Computed values

We ran r²SCAN+U on V2O3F [Cmcm] and found that its electrons per atom (filled shells, V 3d) is 3.0, its band centre from the valence band top (filled shells, V 3d) is -2.91 eV, its electrons per atom (filled shells, O 2p) is 4.9, its band centre from the valence band top (filled shells, O 2p) is -4.11 eV, its electrons per atom (filled shells, F 2p) is 5.6 and its band centre from the valence band top (filled shells, F 2p) is -5.64 eV. We ran r²SCAN on Sc4Rh2PdGa [R-3m] and found that its electrons per atom (filled shells, Ga 4s) is 1.3, its band centre from the Fermi level (filled shells, Ga 4s) is -6.73 eV, its electrons per atom (filled shells, Ga 4p) is 2.7 and its band centre from the Fermi level (filled shells, Ga 4p) is -2.52 eV. When Ba3Fe10SnO20 [C2/m] is calculated with r²SCAN+U, the electrons per atom (filled shells, Ba 5p) is 5.9, the band centre from the valence band top (filled shells, Ba 5p) is -10.85 eV, the electrons per atom (filled shells, Fe 3d) is 5.7, the band centre from the valence band top (filled shells, Fe 3d) is -4.97 eV, the electrons per atom (filled shells, Sn 5s) is 0.6 and the band centre from the valence band top (filled shells, Sn 5s) is -6.28 eV. We ran r²SCAN+rVV10 on K2CeBr2Cl4 [C2/m] and found that its electrons per atom (filled shells, K 3p) is 6.0, its band centre from the valence band top (filled shells, K 3p) is -11.50 eV, its electrons per atom (filled shells, Ce 5d) is 2.1, its electrons per atom (filled shells, Ce 4f) is 1.0, its band centre from the valence band top (filled shells, Ce 4f) is -0.60 eV and its electrons per atom (filled shells, Br 4p) is 5.4.